Computed values

Formula	Symmetry	System	Method	Remark	Result
Ti4P3	I-43d	Se substituting for P, 1 in 12	BLYP	-	near-Fermi-level density of states (DOS, window half-width ≈ 0.4 eV) 0.770 states/eV per atom
Ta-Fe-Co compound TaFeCo₄	F4̄3m	-	HSE06	-	near-Fermi-level density of states (DOS, window half-width ≈ 0.4 eV) 0.379 states/eV per atom; spin polarization near the Fermi level -8.94 %; largest local spin magnetic moment μ_spin 3.263 Bohr magnetons
MnGaGe (manganese gallium germanide)	P4/nmm	Pt substitutional on Ga, sublattice concentration 1/8	PBEsol	-	near-Fermi-level density of states (DOS, window half-width ≈ 0.4 eV) 0.525 states/eV per atom; spin polarization near the Fermi level -24.05 %; M_tot per cell 15.01 Bohr magnetons; largest local spin magnetic moment μ_spin 2.005 Bohr magnetons
MgIn2Ru3Co6C3	C2/m	-	PBEsol	-	near-Fermi-level density of states (DOS, window half-width ≈ 0.4 eV) 0.903 states/eV per atom; spin polarization near the Fermi level -28.88 %; largest normal-mode wavenumber at the simulation cell's Brillouin-zone center 765.4 1/cm; largest local spin magnetic moment μ_spin 0.608 Bohr magnetons; energy relative to the composition-weighted average of MgRuCo₂C and InRuCo₂C in their P4/mmm forms -5.838 meV atom⁻¹
Ta3MoAsP3	Amm2	neutral Ta vacancy (next to 2 As and 4 P), 24-atom cell	r2SCAN+SOC	-	near-Fermi-level density of states (DOS, window half-width ≈ 0.4 eV) 0.390 states/eV per atom
Co3NiAs3S5	R3	neutral S vacancy (site 2 of 3), 24-atom cell	r2SCAN	-	near-Fermi-level density of states (DOS, window half-width ≈ 0.4 eV) 0.432 states/eV per atom
hexagonal Ni₃Sn	-	Bi substitutional on Sn, sublattice concentration 1/6	vdW-DF3-opt1	doubtful: the average over energy may be far from the value at the Fermi level itself, and can even change the other way	near-Fermi-level density of states (DOS, window half-width ≈ 0.4 eV) 0.824 states/eV per atom
MgZr₆N (magnesium zirconium nitride)	P1̄	Ti substitutional on Zr (14-fold site), sublattice concentration 1/18	PBEsol	-	near-Fermi-level density of states (DOS, window half-width ≈ 0.4 eV) 0.992 states/eV per atom
Ti-Ta-Pt-Al compound TiTaPtAl₃	Amm2	-	LDA	-	near-Fermi-level density of states (DOS, window half-width ≈ 0.4 eV) 0.495 states/eV per atom
Ir-Co compound Ir₃Co	Pmmm	-	HSE06	-	near-Fermi-level density of states (DOS, window half-width ≈ 0.4 eV) 0.565 states/eV per atom; spin polarization near the Fermi level 5.49 %; largest local spin magnetic moment μ_spin 2.256 Bohr magnetons
Pd₈Zn₂P (palladium zinc phosphide)	P4/mmm	neutral missing Zn atom, 44 atoms per supercell	r2SCAN	-	near-Fermi-level density of states (DOS, window half-width ≈ 0.4 eV) 0.676 states/eV per atom
Zr4AgAu3Zn8	Imm2	-	HSE06	-	near-Fermi-level density of states (DOS, window half-width ≈ 0.4 eV) 0.383 states/eV per atom; energy relative to the composition-weighted average of ZrAuZn₂ and ZrAgZn₂ in their Cmcm forms 1.592 meV atom⁻¹
Y2PTe	P63/mmc	Dy substituting for Y, 1 in 16	HSE06	-	near-Fermi-level density of states (DOS, window half-width ≈ 0.4 eV) 0.338 states/eV per atom; spin polarization near the Fermi level 0.21 %; M_tot per cell 5.176 Bohr magnetons; largest local spin magnetic moment μ_spin 5.045 Bohr magnetons
Hf₂AlN MAX phase	P6₃/mmc	neutral Al antisite on the Hf site, 32 atoms per supercell	OFR2	-	near-Fermi-level density of states (DOS, window half-width ≈ 0.4 eV) 0.334 states/eV per atom
CuMo₇N₈ (copper molybdenum nitride)	P3m1	dopants on mutually distant sites	vdW-DF3-opt1	-	near-Fermi-level density of states (DOS, window half-width ≈ 0.4 eV) 0.449 states/eV per atom
A15 V₃Ni	-	-	TASK	-	near-Fermi-level density of states (DOS, window half-width ≈ 0.4 eV) 1.208 states/eV per atom
La-Ni-Pd-Zn compound La₄NiPd₃Zn₂	Cm	-	HSE06	-	near-Fermi-level density of states (DOS, window half-width ≈ 0.4 eV) 0.561 states/eV per atom; energy relative to the composition-weighted average of La₂Ni₂Zn and La₂Pd₂Zn in their Immm forms 3.118 meV atom⁻¹
Hf6CN2	P-31m	neutral H interstitial, 27-atom cell	MVS	-	near-Fermi-level density of states (DOS, window half-width ≈ 0.4 eV) 0.542 states/eV per atom
La3Pt4Zn4	C2/m	-	PBEsol	-	near-Fermi-level density of states (DOS, window half-width ≈ 0.4 eV) 0.522 states/eV per atom
PtPd₄Se₈ (platinum palladium selenide)	R3̄m	Mo substitutional on Pd (site 1 of 2), doped with 6.25% molybdenum	HSE12s	-	near-Fermi-level density of states (DOS, window half-width ≈ 0.4 eV) 0.246 states/eV per atom
MgAgF₄ (magnesium silver fluoride)	P2₁/c	neutral missing Ag atom, 24 atoms per supercell	rev-vdW-DF2	-	near-Fermi-level density of states (DOS, window half-width ≈ 0.4 eV) 0.331 states/eV per atom
Co4NiSi5	P4/m	neutral Ni-on-Si antisite (8-fold site), 30-atom cell	r2SCAN	doubtful: the run may have ended in a false, metastable or unconverged electronic or spin state	near-Fermi-level density of states (DOS, window half-width ≈ 0.4 eV) 0.427 states/eV per atom; spin polarization near the Fermi level -27.29 %; M_tot per cell 7.304 Bohr magnetons; largest local spin magnetic moment μ_spin 0.855 Bohr magnetons
Sc-V-Ru compound Sc₃VRu₄	P4/mmm	-	optB88-vdW	-	near-Fermi-level density of states (DOS, window half-width ≈ 0.4 eV) 0.608 states/eV per atom
In₅NAs₃Sb	R3m	Te substitutional on Sb, sublattice concentration 1/4	PBEsol+D3(BJ)	-	near-Fermi-level density of states (DOS, window half-width ≈ 0.4 eV) 0.105 states/eV per atom